First-principles data

| compound | symmetry | case | functional | remark | substitution energy [eV] |
|---|---|---|---|---|---|
| trigonal Sc3CoAl3Sn2 | P31m | substitutional In on the Al site (InAl), 1 out of 9 | HSE06 hybrid DFT | - | 0.62 |
| β-tungsten monoboride | - | substitutional Re on the W site (ReW), 1 out of 14 | GAM | doubtful: it includes the strain energy of another functional's geometry | 0.48 |
| tetragonal Ca3Mg2Ag | P4/mmm | substitutional In on the Mg site (InMg), 1 out of 8 | r²SCAN+rVV10 | - | -1.07 |
| chalcopyrite AgAlS2 | I-42d | Pt substituting for Al, 1 in 10 | WC | doubtful: it includes the strain energy of another functional's geometry | 4.33 |
| tetragonal Sc2WRh9 | P4/mmm | substitutional Cd on the Sc site (CdSc), 1 out of 8 | DFT (PBEsol) | - | 2.63 |
| CaIrO3 | P6322 | V substituting for Ir, 1 in 6 | r2SCAN meta-GGA | doubtful | -5.99 |
| monoclinic Hf2InTe4 | P2/m | substitutional Ti on the Hf site (TiHf) (site 1 of 2), 1 out of 8 | DFT (PBEsol) | - | 0.30 |
| monoclinic GaAl6NP6 | Cm | substitutional Hg on the Al site (HgAl) (site 2 of 6), 1 out of 18 | r2SCAN meta-GGA | doubtful | 2.80 |